DFT results

We ran PBEsol on LaCoGe [P4/nmm] (spins alternating (001) planes) and found that its density of states within about 0.4 eV of the Fermi energy is 0.776 states/eV per atom, its maximum local spin moment is 0.473 μB and its energy relative to the ferromagnetically initialized state is 1.69 meV per Co atom.

We ran r²SCAN+D3(BJ) on ZrHf₃Se₃Te₅ [P3m1, #156] (at p = 3 GPa) and found that its density of states within about 0.4 eV of the Fermi energy is 0.212 states/eV per atom.

When the lithium sodium fluoride LiNa₂F₄ [Fd-3m, #227] is calculated with PBEsol, the density of states within about 0.4 eV of the Fermi energy is 1.827 states/eV per atom.

We ran r²SCAN+D3(BJ) on ZrTi2SnTe8 [P2] and found that its density of states within about 0.4 eV of the Fermi energy is 0.400 states/eV per atom.

When the scandium silver vanadium telluride Sc₃Ag₃VTe₈ [R-3m, #166] (at p = 1.5 GPa) is calculated with PBEsol, the density of states within about 0.4 eV of the Fermi energy is 0.408 states/eV per atom, the spin polarization near E_F is 48.55 % and the maximum local spin moment is 1.787 μB.

When TiPt4S3Se7 [P3m1] is calculated with r²SCAN+D3(BJ), the density of states within about 0.4 eV of the Fermi energy is 0.172 states/eV per atom.

When LaCu2AsP [Cmcm] is calculated with MGGAC, the density of states within about 0.4 eV of the Fermi energy is 0.356 states/eV per atom.

We ran LDA on AuLi₂ intermetallic [Pnma, #62] and found that its density of states within about 0.4 eV of the Fermi energy is 0.315 states/eV per atom.

We ran r²SCAN+rVV10 on Ti2NbMoSe8 [Cm] and found that its density of states within about 0.4 eV of the Fermi energy is 0.413 states/eV per atom, its spin polarization near E_F is 9.42 % and its maximum local spin moment is 0.728 μB.

When Ti₇Ni₆ intermetallic [R-3m, #166] ((0001) biaxial strain, ε_∥ = +1.5%, ε_⊥ = 0) is calculated with BEEF-vdW, the density of states within about 0.4 eV of the Fermi energy is 1.298 states/eV per atom.

We ran PBEsol on Pt₃CuNiAl₃ intermetallic [I4mm, #107] ((100) in-plane biaxial strain of +1%) and found that its density of states within about 0.4 eV of the Fermi energy is 0.463 states/eV per atom, its E_strained − E_unstrained is 1.874 meV atom⁻¹ and its average of the two in-plane principal stresses (tension taken as positive) is 2.640 GPa.

We ran HSE06 on the lutetium selenide LuSe₂ [Pmmn, #59] (under uniaxial strain of -1.5% in the [100] direction) and found that its density of states within about 0.4 eV of the Fermi energy is 0.109 states/eV per atom.

When the hafnium tin telluride HfSnTe₄ [P-3m1, #164] (at p = 2 GPa) is calculated with r²SCAN+rVV10, the density of states within about 0.4 eV of the Fermi energy is 0.297 states/eV per atom.

When Sn₃Ge₇Si₂ [Cm, #8] is calculated with LDA, the density of states within about 0.4 eV of the Fermi energy is 0.135 states/eV per atom.

When Pd₁₀SeS₇ [P1, #1] (under uniaxial strain of +1% in the [010] direction) is calculated with PBEsol, the density of states within about 0.4 eV of the Fermi energy is 0.427 states/eV per atom, the E_strained − E_unstrained is 0.457 meV atom⁻¹ and the axial stress under uniaxial loading (tensile positive) is 0.887 GPa.

We ran optB88-vdW on IrCoCu2Al6 [P-3m1] (P-3m1 order with 33% unlike pairs) and found that its density of states within about 0.4 eV of the Fermi energy is 0.277 states/eV per atom.

When HfZr2NbS8 [C222] is calculated with MS1, the density of states within about 0.4 eV of the Fermi energy is 0.467 states/eV per atom.

When the yttrium cobalt germanide YCo₂Ge₂ [I4/mmm, #139] is calculated with PBEsol, the density of states within about 0.4 eV of the Fermi energy is 0.700 states/eV per atom.

We ran HSE06 on ZrPd6Ga [Cmmm] (Cmmm order) and found that its density of states within about 0.4 eV of the Fermi energy is 0.247 states/eV per atom.

We ran TM on Sc2TiN3 [Cmmm] and found that its density of states within about 0.4 eV of the Fermi energy is 0.218 states/eV per atom.

We ran rSCAN on Zr₂Mo₂S₅Te₃ [P3m1, #156] and found that its density of states within about 0.4 eV of the Fermi energy is 0.388 states/eV per atom.

We ran PBEsol+SOC on MnCr6Al6 [Immm] (on the lattice of MnCr6Ga6) and found that its density of states within about 0.4 eV of the Fermi energy is 0.832 states/eV per atom, its maximum local spin moment is 3.363 μB and its maximum absolute local orbital moment is 0.019 μB.

We ran r²SCAN on NiPtCu₆ intermetallic [P4/nmm, #129] and found that its density of states within about 0.4 eV of the Fermi energy is 0.382 states/eV per atom.

When C₂₄H₁₂Cl₄N₄O₂S₈ [P-1, #2] (at p = 3 GPa) is calculated with LDA, the density of states within about 0.4 eV of the Fermi energy is 0.069 states/eV per atom.